Computed values

Crystal & Symmetry & Method & Lowest optical phonon at the zone centre (negative if imaginary) [cm⁻¹] \\
\hline
Co3Cu2 & R-3m & PBEsol & 78.77 \\